Simulation summary

N on Te's site beside N on Te's site in the same plane in free-standing monolayer 2H-MoTe2 was studied in dielectric-dependent range-separated hybrid r2SCAN (remark: the defect holds the carrier little better than the perfect sheet does; a charge is only barely stable; such values missed their lab check), where its (1-/2-) charge transition level above the VBM equals 1.78 eV, its (1-/2-) charge transition level below the CBM equals 0.13 eV and its (-1/-2) charge transition level relative to the vacuum level equals -3.62 eV. thermal ALD of NiAl on Al/Ni-terminated NiAl(110) from Ni(iPr-amd)2, then AlH(CH3)2 (doses: 10 Pa for 2 s then 100 Pa for 10 s, with 5 s purges, iPr-amd: N,N'-diisopropylacetamidinate) was studied in a mean-field microkinetic model on r2SCAN+rVV10//rev-vdW-DF2 (worse than guessing on published processes) (remark: this model missed its lab check; the precursor already loosens a ligand as it lands; the model has no sink for the precursor's carbon, so any that stays limits growth; saturation is unsure, as dense layers rebuild the surface; the cycles deposit an excess of the co-reactant's metal, with solid C favoured; the co-reactant alone keeps depositing its own metal), where its net growth per cycle (GPC) of Al at 400 °C equals 36 atoms/nm² and its net growth per cycle (GPC) of Ni at 400 °C equals 0.00 atoms/nm². the gas-phase protolysis SiH(N(CH3)2)3 + CH3SH → Si(N(CH3)2)3(SCH3) + H2 was studied in PBE0-D3(BJ)//ωB97X-D3(BJ) (remark: the same calculation in ωB97M-V missed its lab check on activation energies), where its Δ‡H at 298 K (singlet PES, referenced to separated reactants) equals 153.3 kJ mol⁻¹. Within DFT-r2SCAN, an O atom (neighbours Ga at 1.82 Å (which has 4 O), Ga at 1.86 Å (4 O), Zn at 1.96 Å (4 O); 3.9 Å from the defect) at an O vacancy with one H 2.3 Å away (charge -1; as H on metal; the missing O was bonded to 2 Ga and 1 Zn; the metals nearest to the vacant site are Zn at 1.2 Å, Ga at 1.7 Å, Ga at 2.5 Å, Ga at 3.0 Å and Ga at 3.1 Å) in amorphous Ga-Zn oxide (Ga:Zn = 2:1) (remark: not checked against measurements; a learned potential made the glass; metals trap two of the electrons; without the cell's charged background, about 0.2 eV higher per unit of positive charge; with the core hole its sign may differ) is found to have an O 1s binding energy shift without final-state effects, relative to the O average in the defect-free film of -0.47 eV and an initial-state O 1s core-level shift (CLS) from the same atom's binding energy in the pristine structure of -0.80 eV. the reaction of H₂O₂ with HfF₃–OHf(OH)₃ (model compound for HfO₂) in water that cleaves the Hf–O linkage but not the reagent's O–O bond (pathway with the entering group first bound to the metal, at 1 M etchant with 3 more explicit waters) was studied in LC-ωPBE-D3(BJ)/SMD//B3LYP-D4 (remark: this method missed its lab check; includes the metal's uptake of water; the metal may hold too few waters; forms with a further bridge, which can be much lower, were left out), where its ΔG_TS4 relative to the sum of the isolated reactants (Hf-O scission, T = 25 °C) equals -72.1 kJ mol⁻¹ and its G_rel of the product complex (25 °C, reference: infinitely separated reactants) equals -100.7 kJ mol⁻¹. Within r2SCAN on HSE06 geometries, the (Zr_Hf + Si_Hf) complex in o-hafnium oxide in Pca2₁, No. 29 (charge -1, spin 1/2, about C1 symmetry, nucleus: Zr with 7 O at 2.06 to 2.26 Å, part of the defect, 3.26 Å from the atom with the most spin) (remark: the isotropic part is numerically unsure by about 3 MHz; the electron may be partly the host's own; the isotropic part lacks core polarization; in a test radical the isotropic part was over 25% off the all-electron value) is found to have an a_iso(⁹¹Zr) of 2.15 MHz. The reaction Te (adatom) + As (top layer) → Te (top layer) + As (adatom) (incorporation of an adatom) on clean InAs (110) (1.57 nm² slab cell) was studied in rev-vdW-DF2//r2SCAN+rVV10 (remark: not checked against measurements), where its incorporation energy (negative if favorable) equals 0.09 eV. Within DFT-r2SCAN, Zn₂SnO₄ (P₄₁₂₂) doped to 3.1×10²¹ cm⁻³ with F on the O sublattice (6.25% of sites) (periodic array of neutral dopants, site beside 3 Zn and 1 Sn, at the undoped r2SCAN lattice, site symmetry 1, no SOC) (remark: the same calculation in HSE06 missed its lab check; another form is close in energy, and other methods may prefer it; the Fermi level is uncertain) is found to have an εF − εv of 3.635 eV and an optical band gap widening of 1.629 eV. The (Si_C + Al_Si) complex in 4H-silicon carbide (4H polytype, charge 0, spin 1/2, on the quasi-cubic site of C and the quasi-cubic site of Si, about C3v symmetry, nucleus: C with 4 Si at 1.87 to 1.90 Å, 3.2 Å from the atom with the most spin, mean of 3 alike) was studied in DFT-HSE06, where its A(¹³C) principal value (smallest in magnitude) equals 8.54 MHz, its middle principal component of the carbon-13 HFC tensor (ordered by magnitude) equals 8.88 MHz, its principal ¹³C hyperfine coupling constant of largest magnitude equals 18.1 MHz and its core contribution to A_iso(¹³C) equals -3.18 MHz. Within r2SCAN+rVV10, the reaction O-InEt2* + NH3 → O-InEt(NH2)* + C2H6 (co-reactant's ligand exchange; following O-H* + InEt3 → O-InEt2* + C2H6; the grafted In is bonded to one O and one OH of the surface) on (101) face of α-cristobalite (SiO₂) bearing 4.9 single silanols (≡Si–OH) per square nanometre (periodic cell with a 1.63 nm² cross section) (remark: not checked against measurements) is found to have a final-state energy with the by-product desorbed, referenced to the isolated reactants of -0.64 eV, a reaction energy at the best site found, after byproduct desorption and relative to the separated reactants of -0.73 eV, a reaction energy ΔEr before product desorption, referenced to the separated reactants of -0.91 eV and a desorption energy of the gas-phase product of 0.26 eV. free-standing defect-free H-phase WSe₂ monolayer with one Pt adatom, at 4% biaxial tensile strain was studied in r2SCAN+rVV10 (remark: this method missed its lab check; the top is a crossing of two electronic states), where its penetration transition-state energy vs. free atom equals -2.04 eV and its relative energy of the pass-through transition state (zero: Pt atom in its bulk) equals 4.07 eV. A surface Rh atom (bonded to H and 9 Rh; level with the adsorbate-free surface's top heavy atom; one of 2 alike) beside the adsorbed product of the step NH3 → NH2* + H* (NH3 dissociates at a bond to H) on pristine Rh(111) (at a coverage of 1.01/nm²) was studied in r2SCAN on r2SCAN+rVV10 geometries (remark: the product may have lower forms), where its ground-state Bader charge of Rh equals -0.01 e and its Bader atomic charge q(Rh) in the core-hole final state, hole charge counted equals -0.13 e.